Simulation summary

- Al/Cu(100) (single adatom, 3% biaxial tensile strain): RPBE (remark: not checked against measurements) ΔE_hop, easy direction 0.529 eV, exchange-mechanism migration barrier of the adatom at the surface 0.285 eV
- platinum adatom on silver (100): DFT-PBEsol (remark: the same calculation in r2SCAN+rVV10 missed its lab check on barriers) ΔE_hop, easy direction 1.145 eV, exchange-mechanism migration barrier of the adatom at the surface 0.513 eV
- cobalt adatom on nickel (100): RPBE (remark: the same calculation in r2SCAN+rVV10 missed its lab check on barriers) ΔE_hop, easy direction 0.746 eV, exchange-mechanism migration barrier of the adatom at the surface 0.981 eV
- lone Mg adatom on the H-terminated diamond(111) surface, one H per top-layer C atom: r2SCAN+rVV10 (remark: this method missed its lab check on barriers; a barrier under about 0.01 eV isn't resolved) ΔE_hop, easy direction 0.000 eV